First-principles data

KHBr2 (I4/mcm), (100) surface, 10.9 Å film
functional: DFT-LDA
remark: doubtful: it includes the strain energy of another functional's geometry
surface energy per unit area: 0.2 J/m2

TlAlPo₂(101) surface (#140), thickness t = 8.1 Å
functional: r2SCAN meta-GGA
theoretical band gap: 1.7 eV

intermetallic Sc₂VNi₉ (#123), tungsten at the vanadium position (W_V), 1 of 4 replaced
functional: N12
density of states N(E) averaged over approximately EF ± 0.4 eV: 0.569 states/eV per atom

Mg2AgGeTe4 (I-42m), Sb substituting for Ge, 1 in 5
functional: DFT-LDA
density of states N(E) averaged over approximately EF ± 0.4 eV: 0.271 states/eV per atom

MgCN₂ (magnesium cyanamide) (#62), phosphorus at the nitrogen position (P_N) (site 2 of 2), 1 of 16 replaced
functional: r2SCAN+rVV10
substitution energy: 3.7 eV

strontium magnesium rhodium oxide Sr₂MgRhO₆ (#148)
functional: DFT (PBEsol)
remark: not the ground state
unit cell dimension a: 5.558 Å
unit cell dimension c: 13.44 Å

intermetallic Nb₈Fe(001) surface (#69), thickness t = 6.8 Å
functional: HSE06 hybrid DFT
work function Φ: 4.7 eV

strontium ruthenium germanide SrRuGe₃ (#194), (11-20) surface, thickness t = 9.2 Å
functional: r2SCAN meta-GGA
work function Φ: 4.1 eV

BaGeAs₂ (#122)
functional: r2SCAN+D3(BJ)-ATM
theoretical band gap: 0.3 eV

CaNi4Ga8 (C2/m), Cd substituting for Ga (site 3 of 4), 1 in 16
functional: N12
density of states N(E) averaged over approximately EF ± 0.4 eV: 0.390 states/eV per atom

CdHgO2 (R-3m), (11-20) surface, 7.0 Å film
functional: DFT (PBEsol)
EA: 4.6 eV

chromium nickel phosphide CrNiP (#189), neutral vacant phosphorus site (Va_P) (9-fold site), 27 atoms per supercell
functional: PBEsol+DMFT
largest long-lived d-shell local moment in the paramagnetic state: 3.019 μB
largest instantaneous d-shell magnetic moment: 3.375 μB